a-InGaZnO4, O atom (bonded to 1 In, 1 Ga and 1 Zn; 3.19 Å from the defect) at interstitial H (charge -1; as H on metal; nearest metals Zn at 1.6 Å, Zn at 1.8 Å, Ga at 2.6 Å, Zn at 2.7 Å and In at 3.2 Å) / HSE06 on r2SCAN geometries (remark: such values missed their lab check; a learned potential made the glass; usually not the lowest form at this charge) / ¹⁷O QCC (C_Q) 5.32 MHz